Mg<sub>3</sub>MnTe<sub>4</sub> (magnesium manganese telluride) (P-4m2) | HSE06 hybrid DFT | calculated E<sub>g</sub> 3.3 eV
LiMn6O12 (P1) | HSE06 hybrid DFT | calculated E<sub>g</sub> 1.6 eV
TlSe-type InGaTe2 (I4/mcm) | optB86b-vdW | calculated E<sub>g</sub> 0.0 eV
Mg2TeSe (P-4m2) | HSE06 hybrid DFT | calculated E<sub>g</sub> 2.8 eV
RhNbO<sub>4</sub> (rhodium niobium oxide) (I4<sub>1</sub>md) | HSE06 hybrid DFT | calculated E<sub>g</sub> 2.5 eV
YMg<sub>3</sub>Rh intermetallic (P2<sub>1</sub>/m) | r2SCAN meta-GGA | calculated E<sub>g</sub> 0.0 eV
As<sub>4</sub>Se<sub>3</sub> (Pnma) | HSE06+D3 | calculated E<sub>g</sub> 1.7 eV
Zn<sub>3</sub>SbI<sub>2</sub>Cl (Pm) | HSE06 hybrid DFT | calculated E<sub>g</sub> 1.6 eV
K<sub>2</sub>AlHF<sub>4</sub> (P4/mmm) | HSE06 hybrid DFT | calculated E<sub>g</sub> 7.2 eV
ZrSe<sub>5</sub> (zirconium selenide) (Cmcm) | HSE06 hybrid DFT (remark: without spin-orbit coupling) | calculated E<sub>g</sub> 0.0 eV
Bi<sub>3</sub>InTe<sub>6</sub> (bismuth indium telluride) (R3m) | HSE06 hybrid DFT (remark: without spin-orbit coupling) | calculated E<sub>g</sub> 0.5 eV
La2Pd6Zn (P-3m1) | r2SCAN meta-GGA | calculated E<sub>g</sub> 0.0 eV
LiCu<sub>2</sub>Si (lithium copper silicide) (Fm-3m) | r2SCAN meta-GGA | calculated E<sub>g</sub> 0.0 eV
TeSe<sub>2</sub> (P-3m1) | HSE06 hybrid DFT | calculated E<sub>g</sub> 0.3 eV
MgCd<sub>4</sub>S<sub>5</sub> (magnesium cadmium sulfide) (I-4) | HSE06 hybrid DFT | calculated E<sub>g</sub> 2.6 eV
Sn<sub>2</sub>OF<sub>5</sub> (P-1), spin-restricted | r2SCAN+rVV10 | calculated E<sub>g</sub> 2.5 eV